Computed values

CH3C(O)CC(CH3)O* → CH3C(O)CC(CH2)O* + H* on Mo(110) was studied in rev-vdW-DF2, where its C-H bond length in the transition state (breaking bond) equals 1.45 Å, its magnitude of the imaginary frequency at the transition state in the rigid-slab approximation equals 942 cm-1, its net atomic Bader charges summed over the adsorbate in the transition state equals -1.94 e and its ZPE correction to the forward barrier equals -0.14 eV.
CH3C(CH2)C(CH3)CHO* + O* -> CH3C(CH)C(CH3)CHO* + OH* on Ru (10-15) was studied in rev-vdW-DF2, where its C-H bond length in the transition state (breaking bond) equals 1.50 Å, its d(H–O) at the transition state for the incipient bond equals 1.25 Å, its magnitude of the imaginary frequency at the transition state in the rigid-slab approximation equals 1598 cm-1, its net atomic Bader charges summed over the adsorbate in the transition state equals -1.29 e and its ZPE correction to the forward barrier equals -0.17 eV.